bare Ir(111), surface Ir atom (bonded to 9 Ir, and to C of the adsorbate; 0.1 Å above the adsorbate-free surface's top heavy atom) beside the adsorbed product of the step RuCp2 → Ru(C5H5)* + C5H5*, coverage 0.98 per nm² by PBEsol ΔSCF on r2SCAN+rVV10 geometries (remark: its lab check passed, but had no case like this; the product may have lower forms) → core-level Ir 4f7/2 binding energy (from the Fermi level, calibrated to one measured line) 60.53 eV, core-level Ir 4f7/2 binding-energy shift (relative to the substrate's own line) -0.27 eV